Computed values

Formula, Symmetry, Method, Remark, Formation energy per atom [eV/atom]
CsRbLiAlH6, P3m1, r2SCAN meta-GGA, -, -0.37
Cs5CuSb2, R-3m, r2SCAN meta-GGA, -, -0.49
LuNi4Sn, F-43m, DFT (PBEsol), -, -0.43
BaSr2NiS2O2, P1, DFT (PBEsol), -, -1.84
SrSbPO6, P312, optPBE-vdW, -, -2.22
Mo2RuNi, I4/mmm, MACE-MPA-0 (machine-learned potential), -, -0.01
LaAlSe2, P2_1, HSE06 hybrid DFT, -, -1.50
In2AlP2As, P-3m1, r²SCAN+rVV10, doubtful: it includes the strain energy of another functional's geometry, -0.18
TlS3Cl, R3m, DFT (PBEsol), -, -0.02
LuWO4, Cmmm, HSE06 hybrid DFT, -, -2.60
ordered In0.75Al0.25N, R3m, r²SCAN+D3(BJ), -, -0.42
Li3AgSi2O6, P21, SevenNet-0 (machine-learned potential), -, -2.21
NaLiMgCl4, P2/m, r²SCAN+D3(BJ), -, -2.18
Hf2Ti3ZrN6, P-3m1, DFT (PBEsol), -, -1.88
Ti2N2O, I4/mmm, DFT (PBEsol), -, -2.06
ordered La2Si0.5Ge0.5S, I-4m2, r²SCAN+SOC, -, -1.70